formula & space group & method & result \\
\hline
Ag$_2$PdY$_3$ & No. 123 & DFT (r2SCAN) & N(E$_F$) 0.68 per eV per atom \\
LaNb$_8$O$_{14}$ & No. 55 & DFT (r2SCAN) & ⟨V$_{Bader}$⟩(La) 18.9 Å³; ⟨V$_{Bader}$⟩(Nb) 11.3 Å³; ⟨V$_{Bader}$⟩(O) 12.4 Å³ \\